First-principles data

## Mn3Cd2O8 [No. 12]
r2SCAN+U results
swelling on filling with H: 7.1 %
mean binding energy of H in the voids: 0.91 eV per atom
H atoms taken up per formula unit: 2
energy above rivals once filled with H: 7 meV per atom
mean binding energy of the H that fills it: 0.91 eV